formula & case & theory & remark & transition-state energy (relative to the separated reactants) [eV] \\
\hline
amorphous SiO2 with 4.1 OH per nm² & reaction [C4H9O3P]H* + HfI4 → [C4H9O3P]HfI3* + HI at a full inhibitor layer of butylphosphonic acid (bound by BuPO3H2 + OH* → PC4H10O3* + H2O; 3.4 per nm²), less one molecule per cell,, 1.45 nm² cell & r2SCAN+rVV10 & not checked against measurements; from a constrained structure, not a true saddle; one patch of a glass that a learned potential made; the products lie above the transition state; the slab has a lower form & -1.69 \\